crystal & space group & case & method & remark & result \\
\hline
hexagonal YbAuSb(10-10) & P63mc & film thickness 16.1 Å & r²SCAN & - & surface energy γ 0.9 J/m2 \\
CsBrClF & P63mc & - & r²SCAN & - & atomic volume 38 Å³/atom \\
FePTe & P21/c & neutral Te-on-Fe antisite, 36-atom cell & DFT-LDA & - & calculated largest spacing between adjacent energy levels near the Fermi level 0.390 eV; calculated occupied-unoccupied gap 0.000 eV \\
tetragonal MnGaGe & I4/mmm & - & GGA-PBEsol & - & aggregate shear-wave velocity VS 2.983 km/s; Debye temperature derived from elastic moduli 406.7 K \\
Cd3Ga2GeO8 & Cm & neutral Cd vacancy (site 2 of 3), 28-atom cell & GGA-PBEsol & - & net spin magnetisation per cell 2 μB; largest single-site spin moment (m_max) 0.569 μB \\
Pd3CuGa2 & P4/mmm & (110) surface, 8.9 Å film & GGA-PBEsol & - & surface energy γ 1.1 J/m2 \\
Ba3Hf2O7 & I4/mmm & Sc substituting for Hf, 1 in 4 & PBEsol+U & doubtful & net spin magnetisation per cell 1 μB \\
monoclinic Cu2CdIn2Se5(010) & Cm & film thickness 4.1 Å & HSE12 & - & calculated E_gap 2.1 eV \\
In4GaP4As & I-4m2 & neutral In vacancy (next to 2 As and 2 P), 30-atom cell, from the pure elements & DFT-LDA & doubtful: it includes the strain energy of another functional's geometry & formation energy E_f 3.1 eV \\
tetragonal Pt4Ag(110) & I4/m & film thickness 13.3 Å & HSE & - & electronic density of states near the Fermi level (within about 0.2 eV) 0.721 states/eV per atom \\
monoclinic Co2Pt2NiAl & C2/m & - & HSE & - & electronic density of states near the Fermi level (within about 0.2 eV) 0.317 states/eV per atom; spin polarization near the Fermi level -29.69 %; largest single-site spin moment (m_max) 2.107 μB \\
MnFePdNi & P3m1 & - & r²SCAN & doubtful: it includes the strain energy of another functional's geometry & heat of formation 0.2 eV/atom \\
orthorhombic ErCoSi2(001) & Cmcm & film thickness 3.9 Å & PBEsol+SOC & - & surface energy γ 1.7 J/m2 \\
trigonal Pt2AuAg3(0001) & P-3m1 & film thickness 14.1 Å & GAM & doubtful & electronic density of states near the Fermi level (within about 0.2 eV) 0.400 states/eV per atom \\
rhombohedral MgYAu4Al2 & R-3m & - & GGA-PBEsol & - & electronic density of states near the Fermi level (within about 0.4 eV) 0.367 states/eV per atom \\
orthorhombic Cd6MgZnS6Se2 & Fmm2 & - & PET-OMAD-S (machine-learned potential) & - & G_VRH 17.48 GPa; modulus of elasticity (Hill average) 47.70 GPa; maximum phonon frequency at Γ (simulation cell) 324.7 cm-1; ΔH_mix relative to Cd3ZnS3Se (Pmm2) and Cd3MgS3Se (Pmm2) -0.764 meV atom⁻¹; Poisson's ratio (Hill) 0.364; longitudinal wave velocity of the polycrystalline aggregate 4.164 km/s \\